First-principles data

Calculations on the dipolar dissociation (DD) channel e⁻ + CH3CCl3 → Cl⁻ + [CH3CCl2]⁺ + e⁻ (gas phase) (parent molecule: 1,1,1-trichloroethane) with PBE0-D3(BJ)//ωB97X-D3(BJ) (remark: not checked against measurements) yield a 0 K thermochemical threshold energy of 7.16 eV. With ωB97M-V//ωB97X-D3(BJ), we obtain for the gas-phase dissociative ionization e⁻ + Zn(MeCp) → Zn⁺ + MeCp + 2 e⁻ (remark: not checked against measurements) a 0 K thermochemical threshold energy of 9.96 eV. Calculations on the gas-phase ion-pair formation e⁻ + AlI3 → AlI2⁺ + I⁻ + e⁻ with CCSD(T)//ωB97X-D3(BJ) (remark: not checked against measurements) yield a 0 K thermochemical threshold energy of 7.52 eV. With CCSD(T)//ωB97X-D3(BJ), we obtain for the gas-phase dissociative electron attachment e⁻ + iPrOH → CH3CH(CH2)OH⁻ + H (parent molecule: isopropanol) (remark: not checked against measurements) a 0 K thermochemical threshold energy of 3.69 eV. With PBE0-D3(BJ)//ωB97X-D3(BJ), we obtain for the gas-phase ion-pair formation e⁻ + GaBr3(thf) → GaBr2(thf)⁺ + Br⁻ + e⁻ (thf: tetrahydrofuran) (remark: not checked against measurements) a 0 K thermochemical threshold energy of 6.76 eV. With CCSD(T)//ωB97X-D3(BJ), we obtain for the gas-phase electron-impact dissociative ionization e + HfCl3(NH3) → HfCl2(NH3)⁺ + Cl + 2e (remark: not checked against measurements) a 0 K thermochemical threshold energy of 11.13 eV. With PBE0-D3(BJ)//ωB97X-D3(BJ), we obtain for the process MoO2(NH2)2(g) + e⁻ → MoO(NH2)2(g) + O⁺(g) + 2e⁻ (remark: not checked against measurements; a ground state's spin is unsure) a 0 K thermochemical threshold energy of 20.51 eV. With CCSD(T)//ωB97X-D3(BJ), we obtain for the gas-phase electron-impact dissociative ionization e + CHF2OCH3 → CH3OCHF⁺ + F + 2e (parent molecule: difluoromethyl methyl ether) a 0 K thermochemical threshold energy of 12.13 eV. With r²SCAN-D4//ωB97X-D3(BJ), we obtain for the gas-phase dissociative ionization e⁻ + Al(iBu)3 → Al(iBu)2 + iBu⁺ (rearranged) + 2 e⁻ (remark: not checked against measurements) a 0 K thermochemical threshold energy of 9.56 eV. With PBE0-D3(BJ)//ωB97X-D3(BJ), we obtain for the gas-phase dissociative ionization e⁻ + SiF2(NHMe) → SiF(NHMe)⁺ + F + 2 e⁻ (remark: not checked against measurements) a 0 K thermochemical threshold energy of 13.41 eV. With r²SCAN-D4//ωB97X-D3(BJ), we obtain for the gas-phase dissociative ionization e⁻ + OCH2CF3 → CF3CHO + H⁺ + 2 e⁻ (parent molecule: 2,2,2-trifluoroethoxyl radical) (remark: not checked against measurements) a 0 K thermochemical threshold energy of 14.81 eV. With r²SCAN-D4//ωB97X-D3(BJ), we obtain for the gas-phase ion-pair formation e⁻ + (COF)2 → FCO⁺ + FCO⁻ (much stretched) + e⁻ (parent molecule: oxalyl fluoride) (remark: not checked against measurements) a 0 K thermochemical threshold energy of 10.85 eV.